Computed values

Cu2Al2Te3S (space group C2)
functional: r2SCAN
total magnetic moment per atom: 0.0 μB per atom

gallium tantalate (GaTaO$_{4}$) (space group Pnc2)
functional: HSE06
total magnetic moment per atom: 0.0 μB per atom

RuIr$_{2}$ (space group Immm)
functional: r2SCAN
total magnetic moment per atom: 0.0 μB per atom

calcium bismuth tantalate (CaBi$_{2}$Ta$_{2}$O$_{9}$) (space group I4/mmm)
functional: r2SCAN+rVV10
total magnetic moment per atom: 0.0 μB per atom

RuMo$_{2}$Se$_{4}$ (space group P1)
functional: r2SCAN+rVV10
total magnetic moment per atom: 0.0 μB per atom

ScRu$_{4}$Sn$_{3}$ (space group Im$\bar{3}$m)
functional: r2SCAN
total magnetic moment per atom: 0.0 μB per atom

Sc$_{2}$InTe (space group R$\bar{3}$m)
functional: r2SCAN
total magnetic moment per atom: 0.0 μB per atom

ordered ZnSn$_{0.5}$Si$_{0.5}$N$_{2}$ (space group Pmn2$_{1}$)
functional: HSE06
total magnetic moment per atom: 0.0 μB per atom

SnClF (space group Pnma)
functional: HSE06+D3
total magnetic moment per atom: 0.0 μB per atom

barium hexatitanate (BaTi$_{6}$O$_{13}$) (space group P$\bar{1}$)
functional: HSE06
total magnetic moment per atom: 0.0 μB per atom

ZnMoTeO6 (space group P21212)
functional: r2SCAN+rVV10
total magnetic moment per atom: 0.0 μB per atom

LaTe5 (space group Cmcm)
functional: r2SCAN+D4
total magnetic moment per atom: 0.0 μB per atom

AgZnInTe$_{3}$ (space group I$\bar{4}$2d)
functional: r2SCAN+rVV10
total magnetic moment per atom: 0.0 μB per atom

Co3Al2B2 (space group P2/m)
functional: r2SCAN
total magnetic moment per atom: 0.3 μB per atom

orthorhombic perovskite yttrium indium oxide
functional: r2SCAN+rVV10
total magnetic moment per atom: 0.0 μB per atom

YbVO$_{3}$ (space group Pnma)
functional: r2SCAN
total magnetic moment per atom: 0.2 μB per atom